Simulation summary

| compound | symmetry | functional | remark | result |
|---|---|---|---|---|
| CdPoI | C2/m | r²SCAN with spin–orbit coupling | - | r2SCAN band gap with spin-orbit coupling 0.73 eV |
| Ra2CuTeO6 | C2/m | r²SCAN+U | - | magnitude of the Cu spin magnetic moment with spin-orbit coupling 0.68 μB |
| Ba12Au6Sb | Im-3 | r2SCAN | metallic, and in good metals electrons carry most of the heat | bulk/shear modulus ratio 2.60; longitudinal sound velocity 2.06 km s⁻¹; shear wave velocity 1.04 km s⁻¹; average acoustic velocity 1.16 km s⁻¹; θ_D 101 K; minimum lattice thermal conductivity κ_min 0.19 W m⁻¹ K⁻¹ |
| K2Zn2TeO6 | C2/m | r2SCAN | - | theoretical spin-orbit-corrected direct band-gap energy 2.90 eV |
| RaAl(BO3)F2 | P63/m | r2SCAN | - | electron DOS mass m_de 0.41 mₑ; conduction band effective density of states N_c at room temperature 6.7e+18 cm^-3; energy separation to the next conduction band 1.72 eV; m_h* 6.2 mₑ; hole DOS effective mass 18 mₑ; N_V (300 K) 2e+21 cm^-3 |
| La3Zn8Al3 | Immm | r2SCAN | - | average QTAIM charge of La 1.39 e; average QTAIM charge of Zn -0.59 e; average QTAIM charge of Al 0.20 e |
| ZrGaAl2 | I4/mmm | r2SCAN | - | modulus of rigidity 87.3 GPa; Young's modulus of elasticity 208 GPa; lateral contraction ratio ν 0.19; mass per unit volume 5.11 g cm⁻³; bulk modulus of elasticity 110 GPa; universal elastic anisotropy index 0.71 |
| SrCaZnP2 | Cmc21 | r²SCAN shifted to the HSE06 gap | - | theoretical optical absorption onset relative to E_g 0.90 eV; photon energy hν at the 10 per micron onset of direct absorption 2.34 eV; direct absorption coefficient at 589 nm 5.4 per μm; ideal solar cell efficiency η (thickness L = 0.5 μm, direct absorption) 11.7 % |